Simulation summary

compound, case, method, remark, BE(Zn 2p3/2) relative to E_vac of the surface prior to adsorption (single-line experimental calibration) [eV]
clean surface of InGaZnO4 in the amorphous phase, "surface Zn atom (bonded to 3 O, and to N of the adsorbate; 1.5 Å below the adsorbate-free surface's top heavy atom) beside intact adsorbed SiH3(NMe2), areal coverage of 0.86 per square nanometer", r²SCAN ΔSCF on r²SCAN+rVV10 geometries, "its lab check passed, but had no case like this; one small patch, and a learned potential made the glass; its calibration, in a metal, may not carry over; at best metastable, as a reacted form is lower", 1027.32
"hydroxylated wurtzite ZnO(0001), with 5.6 bridging OH per nm²", "surface Zn atom (bonded to 3 O, and to S of the adsorbate; 1.3 Å below the adsorbate-free surface's top heavy atom; one of 2 alike) beside the adsorbed product of the step OH* + EtSH → SEt* + H2O, coverage 0.92 per nm²", HSE06 ΔSCF on r²SCAN+rVV10 geometries, "its lab check passed, but had no case like this; the slab has an unscreened polarization field; the slab's own field lowers the top's lines by roughly 0.2 eV against the substrate's; its calibration, in a metal, may not carry over; the product may have lower forms", 1024.47